Simulation summary

Crystal & System & Method & Remark & Result \\
\hline
β-Si₃N₄(0001) with no adsorbed species & band of the rock of CH3 bonded to N (mixed with the rock of CH3 bonded to C; the 3rd highest in wavenumber of 3 such; 3 modes per cell) at the reacting site after the step Hf(NEtMe)4 → Hf(NEtMe)3* + NEtMe*, 1.5 nm² cell & rev-vdW-DF2 & such values missed their lab check in r2SCAN+rVV10; the product may have lower forms & ω_harm (intensity-weighted mean) 1044 cm⁻¹ \\
aqueous-phase scission of the germanium–tin bond in GeF₃-SnH₃ (a molecular model for GeSn) by HF & 3 further explicit waters, etchant at 1 mol/L, associative path & LC-ωPBE-D3(BJ)/SMD//B3LYP-D4 & this method missed its lab check & Gibbs free energy of the reactant complex relative to the separated reactants at 25 °C 33.7 kJ mol⁻¹; G_rel of the 1st intermediate (adduct, T = 25 °C, referenced to separated reactants) 36.1 kJ mol⁻¹; ΔG(TS2, Ge–F formation + H transfer) vs. separated reactants at 25 °C 77.2 kJ mol⁻¹; free energy of intermediate 2 (an adduct) with respect to the isolated reactants at 25 °C 57.5 kJ mol⁻¹; Gibbs energy ΔG of the Ge–Sn bond-breaking transition state TS3 at 25 °C referenced to infinitely separated reactants 201.2 kJ mol⁻¹; free-energy change for forming the third intermediate (cleaved bond, new group at the reaction centre) from the separated reactants at 25 °C 190.2 kJ mol⁻¹ \\
aqueous cleavage of the Si-N bond of SiH2(NH2)-NHSiH3 (a cluster model of hydrogen-rich nitride or polysilazane) by F⁻ & 3 further explicit waters, etchant at 1 mol/L, an alternative to the lowest path found, associative path & PBE0-D3(BJ)/SMD//B3LYP-D4 & this method missed its lab check; rough, as a constrained structure stands in for a saddle; ωB97M-V's Si-N barriers are far below those from measured etch rates & Gibbs free energy of activation ΔG‡ at 25 °C for the greatest climb from the reactants or any previously reached minimum 69.4 kJ mol⁻¹ \\
amorphous InGaZnO₄ & O atom (bonded to 2 In and 2 Zn; 2.66 Å from the defect) at interstitial H (charge +1; as a hydroxyl; nearest metals Ga at 2.5 Å, Zn at 2.5 Å, Zn at 2.5 Å, Zn at 2.6 Å and Ga at 3.0 Å) & LAK on r²SCAN geometries & such values missed their lab check; a learned potential made the glass; the sign means little, as η is near 1 & C_Q(¹⁷O) 3.11 MHz \\